Calculations on zinc-blende InP (F-43m) (+2% biaxial strain in the (001) plane) with HSE06@PBE yield a theoretical bandgap energy of 0.8 eV. When unstrained InP (sphalerite, F-43m) is measured, the band gap is 1.35 eV (at Γ). Calculations on B$_{2}$NP (P3m1) with HSE06 hybrid DFT yield a theoretical bandgap energy of 1.3 eV. With revPBE, we obtain for Mo$_{4}$TaTi (P2/m) ((001) biaxial strain, ε = +1.5%) a theoretical bandgap energy of 0.0 eV. Calculations on HfZrSi2O8 (I-4m2) (-3% biaxial strain in the (001) plane) with GGA-PBE yield a theoretical bandgap energy of 5.2 eV. Calculations on VTaTi$_{2}$Si$_{4}$ (Pmmm) (under uniaxial strain of -0.75% in the [010] direction) with r2SCAN meta-GGA yield a theoretical bandgap energy of 0.0 eV. With GGA-PBE, we obtain for ordered MgS$_{0.5}$Se$_{0.5}$ (P-4m2) (uniaxial ε_[001] = +1.6%, ε$_{⊥}$ = 0) a theoretical bandgap energy of 2.8 eV. Calculations on Ti$_{2}$LaPbO$_{6}$ (R32) (at the lattice parameters of PbLaFe$_{2}$O$_{6}$) with AM05 yield a theoretical bandgap energy of 0.0 eV. With GGA-PBEsol, we obtain for VMgO$_{3}$ (Pm-3m) a theoretical bandgap energy of 0.0 eV. Calculations on V$_{2}$F (Fmmm) (at the lattice parameters of Ta$_{2}$F) with RPBE yield a theoretical bandgap energy of 0.0 eV. Calculations on h-BN (under 4 GPa) with HSE06@PBE yield a theoretical bandgap energy of 4.3 eV. When BN (hexagonal, P63/mmc) at ambient pressure is measured, the band gap is 6.4 eV (approximate). With r2SCAN meta-GGA, we obtain for Ru2FePb (Fm-3m) a theoretical bandgap energy of 0.0 eV. With HSE06 hybrid DFT, we obtain for tetragonal VPbO$_{3}$ a theoretical bandgap energy of 2.4 eV.